First-principles data

Formula & Symmetry & System & Method & Remark & Result \\
\hline
ZrO2 & P42/nmc & Rh on Zr's site, in the growth that favours it most, with chemical potentials relative to the elements of -0.32 eV for Rh and -8.6 eV for Zr & r2SCAN with HSE06 band edges & an unsure finite-size correction; not checked against measurements & formation energy with Fermi level at valence band top (charge +7) -6.59 eV \\
hawleyite (cadmium sulfide) & - & $\mathrm{Ti_{i}}$, optimal growth conditions for doping, Ti at -1.74 eV on a chemical-potential scale where the pure element is 0 & r2SCAN with HSE06 band edges & a lower state may be missing; not checked against measurements & formation energy with Fermi level at valence band top (charge +2) -0.69 eV \\
magnesium oxide & - & $\mathrm{N_{i}}$, optimal growth conditions for doping, N at -1.03 eV on a chemical-potential scale where the pure element is 0 & r2SCAN with HSE06 band edges & a lower state may be missing; an unsure finite-size correction; not checked against measurements & formation energy with Fermi level at valence band top (charge +3) 4.30 eV \\
ZnTe & F-43m & F on Te's site, in the growth that favours it most, with chemical potentials relative to the elements of -3.94 eV for F and -1.07 eV for Te & r2SCAN+rVV10 with HSE06 band edges & not checked against measurements & formation energy with Fermi level at valence band top (charge +1) 0.80 eV; formation energy with Fermi level at valence band top (charge -1) 3.34 eV; formation energy with Fermi level in mid gap 1.96 eV \\
yttrium aluminum garnet (YAG) & - & $\mathrm{Ru_{Al}}$, 16a site, 6-fold coordinated by O, average neighbour distance 1.92 Å, at the chemical potentials giving the lowest formation energy, μ_Ru = 0 eV and μ_Al = -5.65 eV referenced to the elements & r2SCAN with HSE06 band edges & not checked against measurements & formation energy with Fermi level at valence band top (charge +2) -4.19 eV; formation energy with Fermi level at valence band top (charge +1) -2.21 eV; formation energy with Fermi level at valence band top (charge 0) 0.98 eV; formation energy with Fermi level at valence band top (charge -1) 5.40 eV; formation energy with Fermi level in mid gap 0.91 eV \\
wurtzite cadmium selenide & - & $\mathrm{Cl_{i}}$, optimal growth conditions for doping, Cl at -1.42 eV on a chemical-potential scale where the pure element is 0 & r2SCAN+rVV10 with HSE06 band edges & a lower state may be missing; not checked against measurements & formation energy with Fermi level at valence band top (charge -1) 2.52 eV \\
GaAl7N8 & Cm & Bi on Ga's site, an ordered alloy, with the pure elements as reservoirs & hybrid DFT (HSE06) & not checked against measurements & formation energy with Fermi level at valence band top (charge -2) 15.68 eV \\
hexagonal germanium dioxide & - & $\mathrm{Mo_{i}}$, optimal growth conditions for doping, Mo at -1.06 eV on a chemical-potential scale where the pure element is 0 & r2SCAN with HSE06 band edges & a lower state may be missing; not checked against measurements & formation energy with Fermi level at valence band top (charge +1) 0.85 eV; formation energy with Fermi level at valence band top (charge 0) 4.88 eV; formation energy with Fermi level at valence band top (charge -1) 9.48 eV; formation energy with Fermi level at valence band top (charge -2) 14.60 eV \\
Al7BN8 & Cm & interstitial P, an ordered alloy, in the growth that favours it most, with chemical potentials relative to the elements of 0 eV for P & r2SCAN with HSE06 band edges & a lower state may be missing; an unsure finite-size correction; not checked against measurements & formation energy with Fermi level at valence band top (charge +3) -3.60 eV; formation energy with Fermi level in mid gap 4.02 eV \\
B-tantalum pentoxide & - & $\mathrm{Zn_{Ta}}$, dopant-favourable growth limit, (Δμ_Zn, Δμ_Ta) = (-2.42, -8.07) eV with respect to the elements & r2SCAN with HSE06 band edges & not checked against measurements & formation energy with Fermi level at valence band top (charge +2) 1.88 eV; formation energy with Fermi level at valence band top (charge +1) 3.33 eV; formation energy with Fermi level at valence band top (charge 0) 4.92 eV; formation energy with Fermi level at valence band top (charge -1) 6.78 eV; formation energy with Fermi level at valence band top (charge -3) 9.18 eV; formation energy with Fermi level in mid gap 2.07 eV \\
zinc-blende InP & F-43m & Hf on In's site, in the growth that favours it most, with chemical potentials relative to the elements of -2.2 eV for Hf and 0 eV for In & r2SCAN+rVV10 with HSE06 band edges & not checked against measurements & formation energy with Fermi level at valence band top (charge +1) 0.89 eV; formation energy with Fermi level in mid gap 1.60 eV \\
ScAl7N8 & Cm & Hf on Sc's site, an ordered alloy, in the growth that favours it most, with chemical potentials relative to the elements of -3.52 eV for Hf and -3.33 eV for Sc & r2SCAN with HSE06 band edges + a polaron self-interaction correction & the host itself is unstable; the chemical potentials are unsure; not checked against measurements & formation energy with Fermi level at valence band top (charge 0) 2.44 eV \\
alpha-gallium oxide & - & $\mathrm{As_{O}}$, each chemical potential set to the energy per atom of the pure element & hybrid DFT (HSE06) & an unsure finite-size correction; not checked against measurements & formation energy with Fermi level at valence band top (charge +7) -5.77 eV \\
GeAsSe & No. 52 & $\mathrm{Si_{i}}$, each chemical potential set to the energy per atom of the pure element & hybrid DFT (HSE06) & a lower state may be missing; not checked against measurements & formation energy with Fermi level at valence band top (charge +4) 0.20 eV; formation energy with Fermi level at valence band top (charge +2) 0.42 eV; formation energy with Fermi level at valence band top (charge +1) 1.13 eV \\
cubic strontium titanate & - & $\mathrm{Ta_{Sr}}$, dopant-favourable growth limit, (Δμ_Ta, Δμ_Sr) = (-0.55, -2.83) eV with respect to the elements & r2SCAN with HSE06 band edges + a hydrogenic model with r2SCAN's band mass & not checked against measurements & formation energy with Fermi level at valence band top (charge +2) -4.49 eV; formation energy with Fermi level at valence band top (charge +1) -1.16 eV; formation energy with Fermi level at valence band top (charge 0) 2.17 eV \\
ζ-niobium pentoxide & - & $\mathrm{Si_{i}}$, optimal growth conditions for doping, Si at -2.67 eV on a chemical-potential scale where the pure element is 0 & r2SCAN with HSE06 band edges + a polaron self-interaction correction & a lower state may be missing; not checked against measurements & formation energy with Fermi level at valence band top (charge +3) -8.66 eV \\
2H-tungsten diselenide & - & $\mathrm{K_{W}}$, each chemical potential set to the energy per atom of the pure element & hybrid DFT (HSE06) & not converged with the cell's size; a hybrid suits this metal reservoir poorly; not checked against measurements & formation energy with Fermi level at valence band top (charge 0) 6.20 eV \\
Si2CN4 & Aea2 & interstitial Mg, with chemical potentials relative to the elements of -3.01 eV for Mg & r2SCAN with HSE06 band edges & a lower state may be missing; the host itself is unstable; the chemical potentials are unsure; not checked against measurements & formation energy with Fermi level at valence band top (charge +2) -1.98 eV; formation energy with Fermi level at valence band top (charge +1) 1.06 eV; formation energy with Fermi level in mid gap 3.80 eV \\
2H-molybdenum disulfide & - & $\mathrm{Ba_{Mo}}$, dopant-favourable growth limit, (Δμ_Ba, Δμ_Mo) = (-4.69, -2.59) eV with respect to the elements & r2SCAN+rVV10 with HSE06 band edges & not converged with the cell's size; not checked against measurements & formation energy with Fermi level at valence band top (charge +1) 7.66 eV; formation energy with Fermi level at valence band top (charge 0) 7.75 eV; formation energy with Fermi level at valence band top (charge -1) 8.10 eV; formation energy with Fermi level at valence band top (charge -2) 9.30 eV; formation energy with Fermi level in mid gap 7.36 eV \\
cubic calcium fluoride & - & $\mathrm{Ni_{i}}$, optimal growth conditions for doping, Ni at 0 eV on a chemical-potential scale where the pure element is 0 & r2SCAN with HSE06 band edges & a lower state may be missing; an unsure finite-size correction; not checked against measurements & formation energy with Fermi level at valence band top (charge +3) -6.68 eV; formation energy with Fermi level at valence band top (charge +2) -5.99 eV \\
gallium antimonide & - & $\mathrm{Ti_{i}}$, optimal growth conditions for doping, Ti at -1.04 eV on a chemical-potential scale where the pure element is 0 & r2SCAN+rVV10 with HSE06 band edges & an unsure finite-size correction; a lower state may be missing; the defect may not keep this charge in a larger cell; not checked against measurements & formation energy with Fermi level at valence band top (charge +3) 2.12 eV \\
zinc-blende GaP & F-43m & Hf on Ga's site, in the growth that favours it most, with chemical potentials relative to the elements of -1.82 eV for Hf and 0 eV for Ga & r2SCAN with HSE06 band edges + a polaron self-interaction correction & not checked against measurements & formation energy with Fermi level at valence band top (charge 0) 2.83 eV \\
ordered PbZr$_{0.5}$Ti$_{0.5}$O$_3$ & No. 160 & $\mathrm{Ta_{i}}$, optimal growth conditions for doping, Ta at -5.25 eV on a chemical-potential scale where the pure element is 0 & r2SCAN with HSE06 band edges & a lower state may be missing; the guest may have taken a host atom's site; not checked against measurements & formation energy with Fermi level at valence band top (charge +4) -4.63 eV; formation energy with Fermi level at valence band top (charge +3) -1.64 eV \\
boron nitride & No. 216 & $\mathrm{Cl_{N}}$, each chemical potential set to the energy per atom of the pure element & hybrid DFT (HSE06) & not checked against measurements & formation energy with Fermi level at valence band top (charge -2) 24.09 eV \\